First-principles data

Formula  Symmetry  System  Theory  Remark  Result
SnZn4Se5  I-4m2  -  HSE06  without LO-TO splitting  top zone-centre optical mode 231 cm⁻¹
Sn3GeS2Se6  P3m1  +0.8% biaxial strain in the (0001) plane  rVV10  -  volume 25.5 Å³ per atom
InAlGa2Sb3As  Pm  -  PET-OMat-S (machine-learned potential)  -  ΔH_f -0.13 eV atom⁻¹
CaTlSbBr2Cl4  C2  -  HSE06  -  computed lowest direct bandgap 3.912 eV